With r²SCAN+rVV10, we obtain for polar orthorhombic (Pca21) HfO₂ ((011) film at -3% biaxial strain) (remark: not checked against measurements) a mean static dielectric constant at fixed strain of 19.9, an out-of-plane static dielectric constant at fixed strain of 21.8, a mean optical dielectric constant of 4.76, a long-axis (a) static dielectric constant, strain-clamped of 17.0, a static relative permittivity εr along the b axis at constant strain of 21.8 and a κ along the polar axis c (static, fixed strain) of 20.9.
Calculations on Pca2₁ ZrO₂ with 6.25% Fe on cation sites, compensated by vacancies on 1.56% of O sites (stress-free, one quasi-random Zr30Fe2O63 cell) with r²SCAN yield a mean static dielectric constant at fixed strain of 27.4, a long-axis (a) static dielectric constant, strain-clamped of 22.3, a static relative permittivity εr along the b axis at constant strain of 28.4 and a κ along the polar axis c (static, fixed strain) of 31.4.
Calculations on P42/nmc HfO₂ containing 6.25 cation% Y, 6.25 cation% Sc and compensating vacancies on 3.12% of O sites (stress-free, one quasi-random Hf28Y2Sc2O62 cell) with HSE (remark: the same calculation in r2SCAN+rVV10 missed its lab check; the tetragonal cell is distorted, and is tetragonal only on average) yield a mean static dielectric constant at fixed strain of 25.5, a lowest principal clamped static permittivity ε^S of 21.5, a median principal value of the static relative permittivity tensor, constant strain of 26.7 and a greatest principal value of the static relative permittivity tensor at zero strain change of 28.4.
With LDA, we obtain for tetragonal ZrO₂:Ce (P42/nmc, Ce at 12.5% of cations) (clamped to the polar phase's (001) plane at 0% biaxial strain, in its own lowest orientation, one quasi-random Zr28Ce4O64 cell) (remark: the same calculation in r2SCAN+rVV10 missed its lab check) a mean static dielectric constant at fixed strain of 43.6, a clamped static out-of-plane κ for a fourfold axis lying in the film plane of 52.6, a lowest principal clamped static permittivity ε^S of 22.2, a median principal value of the static relative permittivity tensor, constant strain of 52.4 and a greatest principal value of the static relative permittivity tensor at zero strain change of 56.1.
Calculations on Sc-doped m-HfO₂ (P21/c), 6.25 cat% Sc, with 1.56% compensating O vacancies (clamped to the polar phase's (001) plane at +2% biaxial strain, in its own lowest orientation, one quasi-random Hf30Sc2O63 cell) with r²SCAN (remark: not checked against measurements) yield a mean static dielectric constant at fixed strain of 17.5, a clamped out-of-plane static permittivity, with the long and twofold axes both in the film plane of 19.6, a mean optical dielectric constant of 4.50, a lowest principal clamped static permittivity ε^S of 14.9, a median principal value of the static relative permittivity tensor, constant strain of 17.8 and a greatest principal value of the static relative permittivity tensor at zero strain change of 19.6.
Calculations on tetragonal HfO₂:Ce (P42/nmc, Ce at 9.38% of cations) (stress-free, one quasi-random Hf29Ce3O64 cell) with r²SCAN (remark: the same calculation in r2SCAN+rVV10 missed its lab check; functionals disagree widely) yield a mean static dielectric constant at fixed strain of 92.9, a lowest principal clamped static permittivity ε^S of 19.4, a median principal value of the static relative permittivity tensor, constant strain of 122.5 and a greatest principal value of the static relative permittivity tensor at zero strain change of 136.8.
With r²SCAN+rVV10, we obtain for HfO₂:Ti (12.5 cat%) in the monoclinic P21/c phase (clamped to the polar phase's (001) plane at +2% biaxial strain, in its own lowest orientation, one quasi-random Hf28Ti4O64 cell) (remark: not checked against measurements) a mean static dielectric constant at fixed strain of 19.6, a clamped out-of-plane static permittivity, with the long and twofold axes both in the film plane of 22.9, a mean optical dielectric constant of 4.81, a lowest principal clamped static permittivity ε^S of 15.6, a median principal value of the static relative permittivity tensor, constant strain of 20.1 and a greatest principal value of the static relative permittivity tensor at zero strain change of 23.1.
With r²SCAN+rVV10 with PBEsol's Born charges and ε∞, we obtain for anatase TiO2 with 2 Gd for Ti and 1 O vacancy in 12 formula units (lowest arrangement found, stress-free, space group P1, the ideal anatase cell's axes a ≤ b, single domain at 0 K and fixed strain) (remark: this method missed its lab check; the anatase cell is partly reconstructed) an avg. static dielectric constant κ of 29.5, a static dielectric constant along a of 25.8, a static dielectric tensor component εbb of 31.8 and a static k value in the c direction of 30.9.
Calculations on t-phase Hf₀.₅Zr₀.₅O₂ (P42/nmc) with 3.12% Ca (cation-site basis) and 1.56% compensating O vacancies (O-site basis) (stress-free, one quasi-random Zr16Hf15CaO63 cell) with LDA (remark: the same calculation in r2SCAN+rVV10 missed its lab check) yield a mean static dielectric constant at fixed strain of 44.1, a lowest principal clamped static permittivity ε^S of 20.8, a median principal value of the static relative permittivity tensor, constant strain of 51.1 and a greatest principal value of the static relative permittivity tensor at zero strain change of 60.3.
With r²SCAN+rVV10, we obtain for baddeleyite-type (P21/c) ZrO₂ with La substituting 6.25% of the cations, dopant-compensating vacancies on 1.56% of the O sites and additional uncompensated vacancies on 1.56% of the O sites (stress-free, one quasi-random Zr30La2O62 cell) (remark: not checked against measurements; the gap is narrow, which makes responses unsure) a mean static dielectric constant at fixed strain of 21.2, a mean optical dielectric constant of 5.35, a lowest principal clamped static permittivity ε^S of 17.5, a median principal value of the static relative permittivity tensor, constant strain of 21.9 and a greatest principal value of the static relative permittivity tensor at zero strain change of 24.1.
With r²SCAN, we obtain for tetragonal (P42/nmc) ZrO2 with Ca on 3.12% of the cation sites and compensating vacancies on 1.56% of the O sites (clamped to the polar phase's (111) plane at +2% biaxial strain, in its own lowest orientation, one quasi-random Zr31CaO63 cell) (remark: the same calculation in r2SCAN+rVV10 missed its lab check; the tetragonal cell is distorted, and is tetragonal only on average) a mean static dielectric constant at fixed strain of 44.8, a static relative permittivity perpendicular to the film plane, strain held fixed, 4-fold axis inclined about 55° to the normal of 30.6, a lowest principal clamped static permittivity ε^S of 21.2, a median principal value of the static relative permittivity tensor, constant strain of 36.4 and a greatest principal value of the static relative permittivity tensor at zero strain change of 76.9.
Calculations on rutile TiO2 with 1 Sr for Ti and 2 Ta for Ti in 8 formula units (lowest arrangement found, stress-free, space group Cm, the ideal rutile cell's axes a ≤ b, single domain at 0 K and fixed strain) with LDA (remark: the same calculation in r2SCAN+rVV10 missed its lab check; the cell is polar, so this may be a frozen ferroelectric's response; undoped rutile TiO2 comes out much too soft) yield an avg. static dielectric constant κ of 43.4, a static dielectric constant along a of 42.5, a static dielectric tensor component εbb of 42.5 and a static k value in the c direction of 45.1.